Cs₃Rb(SeO₃)₂ (space group P-3m1, no. 164) by r²SCAN+rVV10 -> work of adhesion to Ag(111) (r2SCAN+rVV10) 0.19 J/m2, interface energy with Ag(111) (r2SCAN+rVV10) 1.27 J/m2, W_ad/W_coh with Ag(111) (r²SCAN+rVV10) 0.08
orthorhombic calcium difluoride by r²SCAN+rVV10 -> work of adhesion to Ag(111) (r2SCAN+rVV10) 0.50 J/m2
HfSnO₄ (space group Cmmm, no. 65) by r²SCAN+rVV10 -> work of adhesion to Ag(111) (r2SCAN+rVV10) 1.00 J/m2, interface energy with Ag(111) (r2SCAN+rVV10) 1.55 J/m2, W_ad/W_coh with Ag(111) (r²SCAN+rVV10) 0.43
SrMgO₂ (space group P3₁21, no. 152), partner: Ag(111), face: (0 1 2) by r²SCAN+rVV10 -> work of adhesion to Ag(111) (r2SCAN+rVV10) 1.09 J/m2, W_ad/W_coh with Ag(111) (r²SCAN+rVV10) 0.46, interface energy with Ag(111) (r2SCAN+rVV10) 1.46 J/m2
calcium squarate (space group I4₁/amd, no. 141) by r²SCAN+rVV10 -> work of adhesion to Ag(111) (r2SCAN+rVV10) 0.43 J/m2, interface energy with Ag(111) (r2SCAN+rVV10) 1.12 J/m2, W_ad/W_coh with Ag(111) (r²SCAN+rVV10) 0.18
orthorhombic calcium titanium trioxide by r²SCAN+rVV10 -> work of adhesion to Ag(111) (r2SCAN+rVV10) 0.70 J/m2, interface energy with Ag(111) (r2SCAN+rVV10) 1.87 J/m2, W_ad/W_coh with Ag(111) (r²SCAN+rVV10) 0.30